First-principles data

Ca3Ni4Si4 (space group Immm), (100)-oriented surface, NSP calculation | r2SCAN | surface energy σ: 1.3 J/m2